| crystal | space group | case | method | remark | result |
|---|---|---|---|---|---|
| Hf2TaSe4Te2 | P3m1 | S substituting for Te (next to 3 Hf), 1 in 8 | MS1 | - | density of electronic states g(E) within roughly 0.4 eV on either side of the Fermi level 0.302 states/eV per atom |
| PdNi4 | - | (110) film, about 8 Å thick ({210} on the underlying cubic axes), with Co for the outermost Ni | PBEsol | - | total magnetic moment per atom 0.9 Bohr magnetons per atom |
| Ca2Cu4Zn3Al | P-4m2 | - | WC | - | density of electronic states g(E) within roughly 0.4 eV on either side of the Fermi level 0.437 states/eV per atom |
| CsK₂OsO₄ (100) | I4̄m2 | 16.0 Å film | r2SCAN+rVV10 | - | ionization energy 3.3 eV |
| Heusler ScPd₂Pb | - | neutral Sc vacancy, 32-atom cell, from the pure elements | PBEsol | - | ΔE_f 2.9 eV |
| K₅H₃F₂ (010) | C2/m | 5.8 Å film | r2SCAN | - | calculated E_g^dir 3.192 eV |
| LaCuNiGe₂ (100) | I4̄m2 | 4.2 Å film | WC | doubtful: it includes the strain energy of another functional's geometry | specific surface energy 1.6 J/m2 |
| Ga₂BN₂P (100) | Imm2 | 4.8 Å film | r2SCAN | - | specific surface energy 1.4 J/m2 |
| Ta₂Mo₃ | P4/mmm | Nb at the Mo position (site 2 of 4), 16.7% Nb | rMS-RPBEl | - | density of electronic states g(E) within roughly 0.4 eV on either side of the Fermi level 0.748 states/eV per atom |
| Cs₂OsO₂Cl₄ (100) | I4/mmm | 3.6 Å film | MACE-MPA-0 (machine-learned potential) | - | specific surface energy 0.2 J/m2 |
| Ca6O5F | C2/m | - | r2SCAN+D3(BJ) | - | formation energy from the elements -3.2 eV atom⁻¹ |
| RbAlO2 | I-42d | (110) surface, 15.8 Å film | LDA | - | calculated band gap E_g 3.0 eV |
| Ti₂Co₃Ga | P3̄m1 | - | MS-PBEl | doubtful: it includes the strain energy of another functional's geometry | formation energy from the elements -0.6 eV atom⁻¹ |
| K₂BC₃N₃ | Fdd2 | - | HSE06 | - | mean atomic volume 18 Å³ per atom |
| YScPd₄Sn₂ (112̄0) | R3̄m | 4.6 Å film | r2SCAN+SOC | doubtful: it includes the strain energy of another functional's geometry | specific surface energy 1.1 J/m2 |
| Rh₃Cu (112̄0) | R3̄m | 13.3 Å film | PBEsol | - | calculated band gap E_g 0.0 eV |